Computed values

## CoIrRhTi (#47)
DFT-r2SCAN results
DOS(E_F): 0.65 per eV per atom

## AgSbSn2 (#166)
r2SCAN+rVV10 results
DOS(E_F): 0.39 per eV per atom

## BaScTe3 (#62)
r2SCAN+rVV10 results
DOS(E_F): 0.46 per eV per atom

## AlCr3Te8V (#160)
r2SCAN+rVV10 results
DOS(E_F): 0.18 per eV per atom